First-principles data

r2SCAN gives Cd substituting for Pd (site 1 of 3) in Mg2Pd8Zn (P4/mmm) (1 in 32) a substitutional energy of -0.57 eV.